Computed values

According to r²SCAN, at 0 K, by one route, SrZrTeO6 (P312) has a spontaneous polarisation of 0 μC/cm².